DFT results

1. Al4Mg8Sr (I4/mmm, tetragonal): DFT-r2SCAN imaginary part of the interband dielectric function at 3 eV 7.3, imaginary part of the interband dielectric function at 5 eV 1.7
2. In2O4Sr (Fd-3m, cubic): r2SCAN shifted to the HSE06 gap n∞ 1.90, optical dielectric constant 3.60, index of refraction at 589 nm 1.94, Abbe number 27, optical absorption edge at 1 μm⁻¹ (direct transitions only) 3.94 eV, theoretical energy difference ΔE (absorption onset minus band gap) 0.63 eV
3. AuSnPSe3 (P-1): r2SCAN+rVV10 m*_DOS,h 1.1 m₀, effective density of states in the valence band at 300 K 3.1e+19 cm^-3, energy offset between the first and second valence bands 0.21 eV
4. CaAu6Sn (P-1): DFT-r2SCAN E_form -0.31 eV per atom
5. Ag2AsO4Tl (I-42m, tetragonal): DFT-r2SCAN E_form -0.90 eV per atom
6. PdS2V (R3m, rhombohedral): DFT-r2SCAN plasma frequency 2.53 eV, vF,rms 2.72 ×10⁵ m/s, product of electrical resistivity ρ and carrier mean free path λ 22.2 ×10⁻¹⁶ Ω m², ħω_p,min 2.49 eV, largest intraband plasma frequency 2.60 eV, product of bulk resistivity and mean free path (ρ0λ) along the optimal axis 21.4 ×10⁻¹⁶ Ω m²
7. Ag2BaSi2 (P4/nmm, tetragonal): DFT-r2SCAN lightness (L*) 75, CIE 1976 a* coordinate 5, colour coordinate b* 18, CIE 1976 a,b chroma 19
8. Ca3In12Sn (P4/mmm, tetragonal): DFT-r2SCAN electric field gradient (EFG) Vzz at tin nuclei 5.81 ×10²¹ V/m², Sn quadrupolar asymmetry parameter ηQ 0.00
9. AlBa3ClSe4 (Pnma, orthorhombic): r2SCAN+rVV10 elastic shear modulus 18.0 GPa, Young modulus 46.8 GPa, Poisson's ratio 0.30, density ρ 4.81 g/cm3, B 39.1 GPa, universal anisotropy index A^U 0.21
10. B2Fe3Sc (P6/mmm, hexagonal): DFT-r2SCAN minimum Fe–B interatomic distance 2.11 Å, minimum Sc–B interatomic distance 2.79 Å
11. Sc4Bi2SbAs (P2/m), 121Sb Mössbauer spectrum: r2SCAN+rVV10 Sb isomer shift δ (vs. InSb) 1.37 mm/s, Sb Mössbauer quadrupole coupling constant e²qQ 0.11 mm/s, electric field gradient (EFG) Vzz at antimony nuclei -0.25 ×10²¹ V/m², Sb quadrupolar asymmetry parameter ηQ 0.09
12. Ru9V2W (R3m, rhombohedral): DFT-r2SCAN avg. Bader vol. (V) 9.2 Å³, avg. Bader vol. (W) 12.9 Å³, avg. Bader vol. (Ru) 14.8 Å³
13. Ga12Rh6Sr (R-3m, rhombohedral): DFT-r2SCAN unscreened free-electron (Drude) plasma energy 3.35 eV, minimum unscreened ħω_p over polarizations 3.10 eV, lowest-energy plasmon 15.20 eV, quasi-static Q_LSPR (−ε1/ε2) at 633 nm 0.02, solar absorptance αs (opaque) 44 %, daylight transmission at 10 nm thickness 26 %
14. La3MnS6 (Cmc2_1, orthorhombic): r2SCAN+rVV10 total magnetic moment per atom 0.40 μB/atom
15. CrTe4Ti2 (C2/m, monoclinic): DFT-r2SCAN stiffness coefficient c44 38.0 GPa, stiffness coefficient c55 32.8 GPa, stiffness coefficient c66 28.0 GPa, stiffness coefficient c15 -5.4 GPa, stiffness coefficient c25 3.5 GPa, stiffness coefficient c35 3.2 GPa
16. BiRbSiTe4 (P2_1/m, monoclinic): r2SCAN+rVV10 average QTAIM charge of Rb 0.81 e, average QTAIM charge of Bi 0.90 e, average QTAIM charge of Si 0.99 e, average QTAIM charge of Te -0.67 e
17. Bi2NiY (P4/nmm, tetragonal): DFT-r2SCAN imaginary part of the interband dielectric function at 0.5 eV 106, imaginary part of the interband dielectric function at 0.75 eV 47, imaginary part of the interband dielectric function at 1 eV 26, imaginary part of the interband dielectric function at 1.25 eV 15, imaginary part of the interband dielectric function at 1.5 eV 12, imaginary part of the interband dielectric function at 2 eV 14
18. BaGeAs2 (I-42d): r2SCAN+rVV10 shifted to the HSE06 gap theoretical energy difference ΔE (absorption onset minus band gap) 0.85 eV, optical absorption edge at 10 μm⁻¹ (direct transitions only) 2.03 eV, α_dir(589 nm) 12 per μm, ideal PCE at 0.5 μm absorber thickness (direct transitions only) 8.2 %
19. NPS2Y4 (P2/m, monoclinic): DFT-r2SCAN plasma frequency 3.92 eV, vF,rms 6.43 ×10⁵ m/s, product of electrical resistivity ρ and carrier mean free path λ 21.7 ×10⁻¹⁶ Ω m², ħω_p,min 3.62 eV, largest intraband plasma frequency 4.22 eV, product of bulk resistivity and mean free path (ρ0λ) along the optimal axis 19.0 ×10⁻¹⁶ Ω m²
20. CoFeGaZr (F-43m, cubic): DFT-r2SCAN total magnetic moment per atom 0.00 μB/atom
21. As2Sc2Zr (P4/mbm, tetragonal): DFT-r2SCAN average QTAIM charge of Sc 1.46 e, average QTAIM charge of Zr 0.74 e, average QTAIM charge of As -1.83 e
22. MoRhIr6 (P-6m2): DFT-r2SCAN stiffness coefficient c11 612 GPa, stiffness coefficient c12 214 GPa, stiffness coefficient c13 228 GPa, stiffness coefficient c33 652 GPa, stiffness coefficient c44 118 GPa
23. CuMg6CoO8 (P4/mmm): r2SCAN+U theoretical total gap width in the non-metallic spin channel 2.43 eV
24. BiGa2Te4 (I4/m, tetragonal): r2SCAN+rVV10 shifted to the HSE06 gap refractive index for 589 nm light polarised normal to the c axis 4.06, refractive index nc at 589 nm 3.56